We ran r2SCAN+U shifted to the HSE06 gap on Zr3TiF15 (zirconium titanium fluoride) (C2/c) and found that its onset of direct absorption at 1 per μm is 3.56 eV, its calculated onset above band gap is 0.45 eV, its onset of direct absorption at 10 per μm is 7.74 eV, its direct absorption at 589 nm is 0.00 per μm and its efficiency of an ideal solar cell 0.5 μm thick by direct absorption is 1.0 %.
When Cs1 H2 Rb1 Se2 (Pm) is calculated with r2SCAN+rVV10 shifted to the HSE06 gap, the onset of direct absorption at 1 per μm is 3.68 eV, the calculated onset above band gap is 0.05 eV, the onset of direct absorption at 10 per μm is 4.48 eV, the direct absorption at 589 nm is 0.00 per μm and the efficiency of an ideal solar cell 0.5 μm thick by direct absorption is 0.6 %.
We ran r2SCAN shifted to the HSE06 gap on barium orthosilicate (P21/m) and found that its onset of direct absorption at 1 per μm is 6.53 eV, its calculated onset above band gap is 0.41 eV, its onset of direct absorption at 10 per μm is 6.91 eV, its direct absorption at 589 nm is 0.00 per μm and its efficiency of an ideal solar cell 0.5 μm thick by direct absorption is 0.0 %.
We ran r2SCAN+rVV10 shifted to the HSE06 gap on C10H16ClNO (P21) and found that its onset of direct absorption at 1 per μm is 5.17 eV, its calculated onset above band gap is 0.00 eV, its onset of direct absorption at 10 per μm is 5.51 eV, its direct absorption at 589 nm is 0.00 per μm and its efficiency of an ideal solar cell 0.5 μm thick by direct absorption is 0.0 %.
When orthorhombic bismuth trifluoride is calculated with r2SCAN shifted to the HSE06 gap + spin-orbit coupling, the onset of direct absorption at 1 per μm is 5.70 eV, the calculated onset above band gap is 0.03 eV, the onset of direct absorption at 10 per μm is 5.73 eV, the direct absorption at 589 nm is 0.00 per μm and the efficiency of an ideal solar cell 0.5 μm thick by direct absorption is 0.0 %.
We ran r2SCAN shifted to the HSE06 gap + spin-orbit coupling on Rb4AtBr3 (Cmmm) and found that its onset of direct absorption at 1 per μm is 3.96 eV, its calculated onset above band gap is 0.19 eV, its onset of direct absorption at 10 per μm is 5.32 eV, its direct absorption at 589 nm is 0.00 per μm and its efficiency of an ideal solar cell 0.5 μm thick by direct absorption is 0.1 %.
We ran r2SCAN+rVV10 shifted to the HSE06 gap on C15H18O3S2 (Cc) and found that its onset of direct absorption at 1 per μm is 3.47 eV, its calculated onset above band gap is 0.00 eV, its onset of direct absorption at 10 per μm is 3.49 eV, its direct absorption at 589 nm is 0.00 per μm and its efficiency of an ideal solar cell 0.5 μm thick by direct absorption is 1.3 %.
When RbHoSeS (R3m) is calculated with r2SCAN+rVV10 shifted to the HSE06 gap (remark: 4f levels left out), the onset of direct absorption at 1 per μm is 3.67 eV, the calculated onset above band gap is 0.82 eV, the onset of direct absorption at 10 per μm is 3.78 eV, the direct absorption at 589 nm is 0.00 per μm and the efficiency of an ideal solar cell 0.5 μm thick by direct absorption is 0.5 %.
When Cs6PbBr8 (cesium lead bromide) (R-3) is calculated with r2SCAN+rVV10 shifted to the HSE06 gap, the onset of direct absorption at 1 per μm is 4.97 eV, the calculated onset above band gap is 0.02 eV, the onset of direct absorption at 10 per μm is 4.99 eV, the direct absorption at 589 nm is 0.00 per μm and the efficiency of an ideal solar cell 0.5 μm thick by direct absorption is 0.0 %.
When Ba3Ta2O8 (R-3m) is calculated with r2SCAN shifted to the HSE06 gap, the onset of direct absorption at 1 per μm is 6.34 eV, the calculated onset above band gap is 0.27 eV, the onset of direct absorption at 10 per μm is 6.81 eV, the direct absorption at 589 nm is 0.00 per μm and the efficiency of an ideal solar cell 0.5 μm thick by direct absorption is 0.0 %.
We ran r2SCAN shifted to the HSE06 gap on Li3Mg2NbO6 (lithium magnesium niobium oxide) (Fddd) and found that its onset of direct absorption at 1 per μm is 5.55 eV, its calculated onset above band gap is 0.29 eV, its onset of direct absorption at 10 per μm is 5.77 eV, its direct absorption at 589 nm is 0.00 per μm and its efficiency of an ideal solar cell 0.5 μm thick by direct absorption is 0.0 %.
When BaRh2O4 (barium rhodium oxide) (Pmmn) is calculated with r2SCAN shifted to the HSE06 gap, the onset of direct absorption at 1 per μm is 3.40 eV, the calculated onset above band gap is 0.19 eV, the onset of direct absorption at 10 per μm is 3.65 eV, the direct absorption at 589 nm is 0.00 per μm and the efficiency of an ideal solar cell 0.5 μm thick by direct absorption is 1.7 %.